Calculated properties

According to PBE0-D3(BJ)/SMD//B3LYP-D4 with no outer waters, the aqueous conversion of [NbO(C2O4)(OH)2(H2O)]⁻ (distorted octahedral, singlet, ligand bound by 2 carboxyl O) to [NbO(C2O4)(OH)2]⁻ (square pyramidal, singlet, ligand bound by 2 carboxyl O) (balanced by liquid water; ligand, in any protonation state: oxalate) (remark: not checked against measurements) has a change in standard Gibbs free energy at 25 °C of 0.9 kJ mol⁻¹.